DFT results

When Al₃NO₃ (space group R3̄m, No. 166) is calculated with PBE, the calculated band-gap energy is 4.02 eV.